According to r²SCAN, GaNa₂KO₃ (110) [Pnma] has a surface energy of 0.68 J/m^2.